Formula  Symmetry  Case  Method  Remark  Result
ordered CdSi0.5Ge0.5P1.5As0.5  P1  -  GLLB-SC  -  harmonic mean of the directional hole effective masses 0.241 m_0
ordered K2LiAl0.5Ga0.5P2  I222  -  HSEsol  doubtful  harmonic mean of the directional hole effective masses 1.540 m_0
ordered Sn0.75Si0.25O2  P-4m2  -  HSE06  doubtful  harmonic mean of the directional hole effective masses 3.182 m_0
Al2SSe2  Imm2  -  SCAN  -  harmonic mean of the directional hole effective masses 1.250 m_0
Sr4SbAsBr2  I-4m2  -  GLLB-SC  -  harmonic mean of the directional hole effective masses 0.726 m_0
Cs4IrS4  C2/m  -  r²SCAN  not the ground state; doubtful: the gap is so narrow that the bands may be inverted  harmonic mean of the directional hole effective masses 2.649 m_0
ordered NaLuSe1.25S0.75  Cm  -  PBEsol  -  harmonic mean of the directional hole effective masses 0.397 m_0; energy of mixing ΔE_mix (reference states: NaLuSe2 and NaLuS2, both in space group R-3m) 8.695 meV atom⁻¹
Na3CrSiCO7  P21/m  -  PBEsol  doubtful  harmonic mean of the directional hole effective masses 4.719 m_0
HfNAt  Pmmn  nanosheet, layer number N = 1  rVV10  doubtful  harmonic mean of the directional hole effective masses 0.513 m_0
CaCdI4  C2/m  -  HSEsol  doubtful  harmonic mean of the directional hole effective masses 0.834 m_0
Cs2K4IBr5  Cmmm  -  MS-PBEl  doubtful  harmonic mean of the directional hole effective masses 1.102 m_0
GeSSe  P21/c  -  N12  doubtful  harmonic mean of the directional hole effective masses 2.200 m_0
CsLiHgSe2  I-4m2  -  LDA  -  harmonic mean of the directional hole effective masses 0.320 m_0
SrMg5SeS5  P1  -  LDA  -  harmonic mean of the directional hole effective masses 0.531 m_0
Cu3AgCd2Si2S4Te4  C2  -  PBEsol  doubtful: the gap is so narrow that the bands may be inverted  harmonic mean of the directional hole effective masses 0.435 m_0
In2Se5  C2/m  -  r2SCAN+D3(BJ)  -  harmonic mean of the directional hole effective masses 1.020 m_0
InS  -  sheet  vdW-DF-C09  -  harmonic mean of the directional hole effective masses 4.359 m_0
LiBa2AgP2  P-6m2  -  r2SCAN+D3(BJ)-ATM+SOC  -  harmonic mean of the directional hole effective masses 0.191 m_0
ordered HfS1.5Se0.5  P21/m  -  LDA  -  harmonic mean of the directional hole effective masses 0.291 m_0
ordered CsCuCdSe1.5S0.5  Cm  -  r2SCAN+rVV10  -  harmonic mean of the directional hole effective masses 1.255 m_0
PbCdBr2I2  C2/m  nanosheet, layer number N = 1  N12  doubtful  harmonic mean of the directional hole effective masses 0.917 m_0
Sr3CaCd4P6  Cm  -  r²SCAN  -  harmonic mean of the directional hole effective masses 0.376 m_0; energy of mixing ΔE_mix (reference states: Sr2Cd2P3 and Ca2Cd2P3, both in space group C2/m) 9.055 meV atom⁻¹
ordered Ba0.5Sr0.5TiO3  R3m  -  r²SCAN  doubtful  harmonic mean of the directional hole effective masses 1.462 m_0
hieratite (K2SiF6)  -  -  BLYP  doubtful  harmonic mean of the directional hole effective masses 6.777 m_0
SrSbO3  C2/m  -  PBEsol  doubtful  harmonic mean of the directional hole effective masses 0.838 m_0
ordered MoS0.5Te0.25Se1.25  Pm  -  r2SCAN+rVV10  -  harmonic mean of the directional hole effective masses 1.010 m_0; VRH shear modulus G 34.66 GPa; Young's modulus (Voigt–Reuss–Hill average) 84.32 GPa; energy of mixing ΔE_mix (reference states: Mo2STe3 and Mo2SSe3, both in space group Pmn21) 7.774 meV atom⁻¹; ν (Hill average) 0.216
Pb6Se5S  P-62m  -  HSE06  doubtful: the gap is so narrow that the bands may be inverted  harmonic mean of the directional hole effective masses 0.062 m_0
Na3BaSr2AsSb2  Amm2  -  MS0  -  harmonic mean of the directional hole effective masses 0.314 m_0; energy of mixing ΔE_mix (reference states: Na3Ba3AsSb2 and Na3Sr3AsSb2, both in space group P-62m) 1.478 meV atom⁻¹
MgZnSe2  Pmc21  -  r2SCAN+D3(BJ)+SOC  -  harmonic mean of the directional hole effective masses 0.432 m_0
Cs2ThI6  P-3m1  -  PBEsol  -  harmonic mean of the directional hole effective masses 0.973 m_0; VRH shear modulus G 3.38 GPa; Young's modulus (Voigt–Reuss–Hill average) 9.10 GPa; C11 20.76 GPa; C12 7.28 GPa
ZrTeSe4  C2/m  nanosheet, layer number N = 1  rVV10  -  harmonic mean of the directional hole effective masses 0.273 m_0
TlInCl6  C2  -  LDA  doubtful  harmonic mean of the directional hole effective masses 2.272 m_0